First-principles data

Task: estimate the PBEsol+SOC result for the point defect Cd$_{Ni}$ in O1-nickel(IV) oxide (space group P$\bar{3}$m1) (Cd doping level: 11.1%) (remark: doubtful: the moment doesn't fit the electron count, so bands are partly filled on this k-mesh).
Answer: net spin magnetic moment per cell 0.627 μB, largest local spin magnetic moment μ$_{spin}$ 0.078 μB and maximum absolute m$_{orb}$ over all atomic sites 0.007 μB